Computed values

BaEu$_{3}$Zn$_{2}$ (P4mm) was studied in HISS, where its electronic DOS in a window of about ±0.2 eV centered on the Fermi energy equals 0.694 states/eV per atom, its spin polarisation near the Fermi level equals -5.96 % and its max. atomic spin moment m$_{s}$ equals 7.139 Bohr magnetons.

NbAu$_{4}$ (I4/m) (ε_[001] = -1.6%, uniaxial) was studied in vdW-DF-cx, where its electronic DOS in a window of about ±0.2 eV centered on the Fermi energy equals 1.002 states/eV per atom, its strain-induced change in total energy equals 1.393 meV per atom and its stress along the uniaxial loading direction (positive for tension) equals -0.924 GPa.

B2 RuAl (Pm$\bar{3}$m) (+1.5% biaxial (110) strain at constant perpendicular cell length) was studied in HSE06, where its electronic DOS in a window of about ±0.2 eV centered on the Fermi energy equals 0.646 states/eV per atom, its avg. Fermi velocity v$_{F}$ equals 6.562 10⁵ m/s, its strain-induced change in total energy equals 9.508 meV per atom and its mean in-plane stress σ$_{∥}$ (positive = tensile) equals 7.403 GPa.

BaPt$_{2}$As (I$\bar{4}$2d) (at a pressure of 1.5 GPa) was studied in HSE06, where its electronic DOS in a window of about ±0.2 eV centered on the Fermi energy equals 0.198 states/eV per atom.

RuCu2Ti (F-43m) was studied in HSEsol, where its electronic DOS in a window of about ±0.2 eV centered on the Fermi energy equals 0.204 states/eV per atom and its avg. Fermi velocity v$_{F}$ equals 4.949 10⁵ m/s.

Within AM05, Nb$_{6}$IrNi (Pm$\bar{3}$) is found to have an electronic DOS in a window of about ±0.2 eV centered on the Fermi energy of 0.811 states/eV per atom.

Within LDA, PtNi$_{2}$Al$_{3}$ (P4/mmm) is found to have an electronic DOS in a window of about ±0.2 eV centered on the Fermi energy of 0.379 states/eV per atom.

Within r2SCAN+SOC, CaRh$_{3}$Ga$_{2}$ (P6/mmm) (fixed LaRh$_{3}$Ga$_{2}$ cell) (remark: doubtful) is found to have an electronic DOS in a window of about ±0.2 eV centered on the Fermi energy of 0.506 states/eV per atom.